First-principles data

When Ni on Ag's site in Ag3NSeO3 (space group R3c) is calculated with r²SCAN with HSE06 band edges, the unpaired electrons (charge +1) is 2 and the unpaired electrons (charge 0) is 1.
We ran r²SCAN with HSE06 band edges on chromium replacing bismuth (CrBi) in BaBiBS4 (space group C2/m, no. 12) and found that its unpaired electrons (charge +3) is 2, its unpaired electrons (charge +2) is 3, its unpaired electrons (charge 0) is 3 and its unpaired electrons (charge -1) is 4.